First-principles data

According to anisotropic Eliashberg theory in r2SCAN, Zr2TiC3 [P-3m1] has a superconducting transition temperature from anisotropic Eliashberg theory in r2SCAN, including any correction for spin-orbit coupling of 0.0 K.
At the anisotropic Eliashberg theory in r2SCAN level, Al$_3$RhCa$_2$ [P6$_3$/mmc] shows a superconducting transition temperature from anisotropic Eliashberg theory in r2SCAN, including any correction for spin-orbit coupling of 0.2 K.
According to anisotropic Eliashberg theory in r2SCAN, dititanium nitride [P4/nmm] (spin-orbit: if heavy) has a superconducting transition temperature from anisotropic Eliashberg theory in r2SCAN, including any correction for spin-orbit coupling of 2.2 K.
According to anisotropic Eliashberg theory in r2SCAN, hcp magnesium metal (spin-orbit: if heavy) has a superconducting transition temperature from anisotropic Eliashberg theory in r2SCAN, including any correction for spin-orbit coupling of 0.0 K.
According to anisotropic Eliashberg theory in r2SCAN, Mo3B4 [Immm] has a superconducting transition temperature from anisotropic Eliashberg theory in r2SCAN, including any correction for spin-orbit coupling of 13.0 K.
At the anisotropic Eliashberg theory in r2SCAN level, Ag$_8$Na$_3$Rb [P3m1] (spin-orbit: if heavy) shows a superconducting transition temperature from anisotropic Eliashberg theory in r2SCAN, including any correction for spin-orbit coupling of 0.0 K.
According to anisotropic Eliashberg theory in r2SCAN, dicalcium nitride [R$\bar{3}$m] has a superconducting transition temperature from anisotropic Eliashberg theory in r2SCAN, including any correction for spin-orbit coupling of 0.0 K.
At the anisotropic Eliashberg theory in r2SCAN level, GaY$_5$S$_4$ [I4/m] shows a superconducting transition temperature from anisotropic Eliashberg theory in r2SCAN, including any correction for spin-orbit coupling of 0.0 K.
At the anisotropic Eliashberg theory in r2SCAN level, In$_3$Mg$_5$K$_2$ [I4/mmm] shows a superconducting transition temperature from anisotropic Eliashberg theory in r2SCAN, including any correction for spin-orbit coupling of 0.0 K.
According to anisotropic Eliashberg theory in r2SCAN, Zn$_2$Cu$_{10}$Ca [Fmmm] has a superconducting transition temperature from anisotropic Eliashberg theory in r2SCAN, including any correction for spin-orbit coupling of 0.0 K.
According to anisotropic Eliashberg theory in r2SCAN, V$_3$C$_2$ [R$\bar{3}$m] (spin-orbit: if heavy) has a superconducting transition temperature from anisotropic Eliashberg theory in r2SCAN, including any correction for spin-orbit coupling of 0.1 K.
At the anisotropic Eliashberg theory in r2SCAN level, Ti$_2$ScN$_2$ [R$\bar{3}$m] (spin-orbit: if heavy) shows a superconducting transition temperature from anisotropic Eliashberg theory in r2SCAN, including any correction for spin-orbit coupling of 0.4 K.
According to anisotropic Eliashberg theory in r2SCAN, Li2LaGa4 [R-3m] has a superconducting transition temperature from anisotropic Eliashberg theory in r2SCAN, including any correction for spin-orbit coupling of 0.1 K.
At the anisotropic Eliashberg theory in r2SCAN level, Ti$_3$AlN$_4$ [Pm$\bar{3}$m] shows a superconducting transition temperature from anisotropic Eliashberg theory in r2SCAN, including any correction for spin-orbit coupling of 13.5 K.
At the anisotropic Eliashberg theory in r2SCAN level, NbZrSi [Pnma] shows a superconducting transition temperature from anisotropic Eliashberg theory in r2SCAN, including any correction for spin-orbit coupling of 0.0 K.
At the anisotropic Eliashberg theory in r2SCAN level, GaHo$_4$Ge$_3$ [Pmm2] shows a superconducting transition temperature from anisotropic Eliashberg theory in r2SCAN, including any correction for spin-orbit coupling of 0.0 K.